Computed values

[DFT-PBEsol] ordered Mg0.75Hg0.25O (C2/m, #12): polycrystalline shear wave velocity = 3.010 km s⁻¹, θD from elastic constants = 455.2 K
[DFT-r2SCAN] Cd6Te5S (I222, #23): polycrystalline shear wave velocity = 1.732 km s⁻¹, θD from elastic constants = 186.3 K
[PET-OMAD-S (machine-learned potential)] SnZrI5Cl (P1, #1): polycrystalline shear wave velocity = 1.324 km s⁻¹, θD from elastic constants = 130.7 K
[DFT-PBEsol] K2Na2ZrSe4 (C2/m, #12): polycrystalline shear wave velocity = 1.707 km s⁻¹, θD from elastic constants = 185.1 K
[PET-OMAD-S (machine-learned potential)] ordered BaMg0.5Cd0.5Ga3 (C222, #21): polycrystalline shear wave velocity = 2.070 km s⁻¹, θD from elastic constants = 240.7 K
[HISS+SOC] K2ZnPbO4 (P2/m, #10): polycrystalline shear wave velocity = 2.665 km s⁻¹, θD from elastic constants = 368.8 K
[MACE-MPA-0 (machine-learned potential)] BeCuAgSiS4 (I-4, #82): polycrystalline shear wave velocity = 2.624 km s⁻¹, θD from elastic constants = 333.1 K
[MACE-MPA-0 (machine-learned potential)] ordered NbNiSi0.75Ge0.25 (I4mm, #107): polycrystalline shear wave velocity = 3.449 km s⁻¹, θD from elastic constants = 476.6 K
[DFT-r2SCAN] Pt4AlGe3 (Pm): polycrystalline shear wave velocity = 2.283 km s⁻¹, θD from elastic constants = 301.1 K
[PET-OMat-S+D3(BJ) (machine-learned potential)] Sr2CuPdCl8 (Fmmm) (remark: not the ground state): polycrystalline shear wave velocity = 1.877 km s⁻¹, θD from elastic constants = 215.5 K
[DFT-PBEsol] CuBTeSe (Cc, #9): polycrystalline shear wave velocity = 2.779 km s⁻¹, θD from elastic constants = 346.2 K
[DFT-PBEsol] ordered In0.2Ga0.8P0.6As0.4 (R3m, #160): polycrystalline shear wave velocity = 3.010 km s⁻¹, θD from elastic constants = 354.6 K
[DFT-PBEsol] HfCuGaAl (Pmmm, #47): polycrystalline shear wave velocity = 2.904 km s⁻¹, θD from elastic constants = 385.1 K
[CAM-B3LYP] K3Lu3Se4S2 (C2/m, #12): polycrystalline shear wave velocity = 2.254 km s⁻¹, θD from elastic constants = 245.9 K
[DFT-PBEsol] ordered LiAl0.5In0.5Se0.5S1.5 (P1, #1): polycrystalline shear wave velocity = 2.369 km s⁻¹, θD from elastic constants = 282.8 K
[DFT-PBEsol] Cs3Rb3H3Br2Cl (Cm, #8): polycrystalline shear wave velocity = 1.372 km s⁻¹, θD from elastic constants = 138.8 K
[MACE-MPA-0 (machine-learned potential)] Ca4Ir3RhAg2 (Cm, #8): polycrystalline shear wave velocity = 1.817 km s⁻¹, θD from elastic constants = 217.6 K
[DFT-PBEsol] Fe4Ir (I4/m, #87): polycrystalline shear wave velocity = 2.982 km s⁻¹, θD from elastic constants = 435.1 K
[DFT-PBEsol] CsLiTeBrCl5 (P1): polycrystalline shear wave velocity = 1.211 km s⁻¹, θD from elastic constants = 126.1 K
[DFT-PBEsol] Al3InSnO8 (Cm): polycrystalline shear wave velocity = 3.786 km s⁻¹, θD from elastic constants = 555.5 K
[DFT-HSE06] LiTiZnGa (Pmmm, #47): polycrystalline shear wave velocity = 3.001 km s⁻¹, θD from elastic constants = 401.4 K
[MACE-MPA-0 (machine-learned potential)] Ti6Mn3TlIn2 (Cmmm, #65) (remark: doubtful: it relaxed to a cell whose proportions differ from the given one's by over 8%): polycrystalline shear wave velocity = 1.977 km s⁻¹, θD from elastic constants = 261.3 K
[N12] ordered BeSiP1.5As0.5 (C2, #5): polycrystalline shear wave velocity = 4.971 km s⁻¹, θD from elastic constants = 642.5 K
[DFT-HSE06] Ca2Os2Si2C (C2/m, #12): polycrystalline shear wave velocity = 3.099 km s⁻¹, θD from elastic constants = 395.4 K
[DFT-PBEsol] Na3InI5Cl (P1): polycrystalline shear wave velocity = 1.139 km s⁻¹, θD from elastic constants = 116.5 K
[optB88-vdW] LiVSe3 (Cm, #8): polycrystalline shear wave velocity = 1.465 km s⁻¹, θD from elastic constants = 167.3 K
[DFT-PBEsol] PtCu3 (P6_3/mmc, #194): polycrystalline shear wave velocity = 2.072 km s⁻¹, θD from elastic constants = 300.8 K
[DFT-HSE06] ordered ZrTe0.75S0.25 (Pm, #6): polycrystalline shear wave velocity = 2.693 km s⁻¹, θD from elastic constants = 314.6 K
[PET-MAD-S 1.6 (machine-learned potential)] ordered CaRu2GeAs0.5P0.5 (Amm2, #38): polycrystalline shear wave velocity = 2.897 km s⁻¹, θD from elastic constants = 368.8 K
[PET-OMat-S (machine-learned potential)] Cu2Ga2Se3S (C2): polycrystalline shear wave velocity = 2.387 km s⁻¹, θD from elastic constants = 284.7 K
[vdW-DF3-opt1] BaSrScSbO6 (F-43m): polycrystalline shear wave velocity = 4.057 km s⁻¹, θD from elastic constants = 562.4 K
[PBEsol0] MgCd4ZnO6 (Pm): polycrystalline shear wave velocity = 2.020 km s⁻¹, θD from elastic constants = 262.4 K